DFT results

Task: estimate the r2SCAN-D4/SMD//B3LYP-D4 with 12 explicit outer waters result for the deprotonation of [Co(C2H3N3)2(H2O)4]²⁺ in water to give [Co(C2H2N3)(C2H3N3)(H2O)4]⁺ and H⁺ (ligand, in any protonation state: 1,2,4-triazole) (remark: the same calculation in ωB97M-V/SMD missed its lab check; the method's mean absolute error on like measurements is 2.6 log units).
Answer: pK_a at 25 °C 5.9

Q: What does ωB97M-V/SMD//B3LYP-D4 with no outer waters and a literature proton hydration energy give for the reaction [Bi(C4H5O6)(H2O)7]²⁺ ⇌ [Bi(C4H4O6)(H2O)5]⁺ + 2 H2O + H⁺ in aqueous solution (ligand, in any protonation state: L-tartrate) (remark: this method missed its lab check; the method's mean absolute error on like measurements is 4.1 log units)?
A: The pK_a at 25 °C is -5.9 and the standard Gibbs free energy change for the reaction at 25 °C is -33.7 kJ/mol.

Q: What does r2SCAN-D4/SMD//B3LYP-D4 with 12 explicit outer waters give for the aqueous equilibrium [Ca(C4H4O6)(H2O)5] + H2O ⇌ [Ca(C4H4O6)(OH)(H2O)5]⁻ + H⁺ (ligand, in any protonation state: L-tartrate) (remark: the same calculation in ωB97M-V/SMD missed its lab check; the method's mean absolute error on like measurements is 2.6 log units)?
A: The pK_a at 25 °C is 10.6.

Task: estimate the r2SCAN-D4/SMD//B3LYP-D4 with 12 explicit outer waters result for the aqueous equilibrium [Pb(C2H7NO)(H2O)3]²⁺ ⇌ [Pb(C2H7NO)(OH)(H2O)]⁺ + H2O + H⁺ (ligand, in any protonation state: ethanolamine) (remark: the same calculation in ωB97M-V/SMD missed its lab check; the method's mean absolute error on like measurements is 2.6 log units; a structure keeps a stray imaginary mode).
Answer: pK_a at 25 °C 4.1

Task: estimate the ωB97M-V/SMD//B3LYP-D4 with no outer waters and a literature proton hydration energy result for the reaction [Sn(C2H7O7P2)(H2O)4]⁺ ⇌ [Sn(C2H6O7P2)(H2O)3] + H2O + H⁺ in aqueous solution (ligand, in any protonation state: 1-hydroxyethane-1,1-diphosphonate) (remark: this method missed its lab check; the method's mean absolute error on like measurements is 4.1 log units).
Answer: pK_a at 25 °C -7.1 and standard Gibbs free energy change for the reaction at 25 °C -40.4 kJ/mol

Q: What does r2SCAN-D4/SMD//B3LYP-D4 with 12 explicit outer waters give for the ionization of [WO2(C3H3O4)2(H2O)] in water to its conjugate base [WO2(C3H3O4)2(OH)]⁻ and H⁺ (ligand, in any protonation state: malonate) (remark: the same calculation in ωB97M-V/SMD missed its lab check; the method's mean absolute error on like measurements is 2.6 log units; a species often fell apart among outer waters)?
A: The pK_a at 25 °C is 0.7.

Q: What does r2SCAN-D4/SMD//B3LYP-D4 with no outer waters and a literature proton hydration energy give for the aqueous equilibrium [Fe(C2O4)(H2O)4] ⇌ [Fe(C2O4)(OH)(H2O)3]⁻ + H⁺ (ligand, in any protonation state: oxalate) (remark: the same calculation in ωB97M-V/SMD missed its lab check; the method's mean absolute error on like measurements is 4.0 log units)?
A: The pK_a at 25 °C is 10.2.

Q: What does PBE0-D3(BJ)/SMD//B3LYP-D4 with no outer waters and a literature proton hydration energy give for the reaction [CeF4(H2O)4](aq) ⇌ [CeF4(OH)(H2O)2]⁻(aq) + H2O + H⁺(aq) (remark: the same calculation in ωB97M-V/SMD missed its lab check; the method's mean absolute error on like measurements is 4.1 log units)?
A: The pK_a at 25 °C is 7.1.

Q: What does PBE0-D3(BJ)/SMD//B3LYP-D4 with no outer waters and a literature proton hydration energy give for the ionization of [TaO(C2HO4)(C2O4)(H2O)2] in water to its conjugate base [Ta(C2O4)2(OH)2(H2O)]⁻ and H⁺ (ligand, in any protonation state: oxalate) (remark: the same calculation in ωB97M-V/SMD missed its lab check; the method's mean absolute error on like measurements is 4.1 log units)?
A: The pK_a at 25 °C is -7.2.

Task: estimate the ωB97M-V/SMD//B3LYP-D4 with 12 explicit outer waters result for [Bi(C6H5N3)(H2O)7]3+ = [Bi(C6H5N3)(OH)(H2O)6]2+ + H+ (aqueous) (ligand, in any protonation state: benzotriazole) (remark: this method missed its lab check; the method's mean absolute error on like measurements is 1.6 log units).
Answer: pK_a at 25 °C 0.5 and standard Gibbs free energy change for the reaction at 25 °C 3.0 kJ/mol